DFT results

When Ag₂CdO₄ in #57 is calculated with r²SCAN, the formation enthalpy is -0.4 eV atom⁻¹.
When CsPF₆ in #166 is calculated with r²SCAN0, the theoretical bandgap is 11.4 eV.
When WBeB₂ in #62 is calculated with r²SCAN, the cell volume per atom is 8 Å³ per atom.
We ran r²SCAN+rVV10 on Cu₂ZnI₄ in #111 and found that its cell volume per atom is 30 Å³ per atom.
When AgLaOS in P4/nmm is calculated with TASK, the theoretical TASK band gap indirectness (E_dir − Eg) is 0.00 eV.
In experiments on UPt2Si2 (P4/nmm), the ordered moment is 1.67 μB (for U). We ran GGA-PBE on UPt2Si2 in P4/nmm and found that its maximum magnetic moment on an individual atom is 2.19 μB, its magnetisation μ0M is 0.00 T, its absolute DOS spin polarization at EF is 0.0 % and its energy change from FM to the most stable non-FM ordering is -54 meV per magnetic atom.
We ran GGA-PBE on Ta₅Ir₂B₁₂ in #71 (spin-restricted) and found that its formation enthalpy is -0.6 eV atom⁻¹.
We ran DD-r²SCANH with spin-orbit coupling on NaGaBr₂Cl₂ in #42 and found that its theoretical bandgap is 6.8 eV.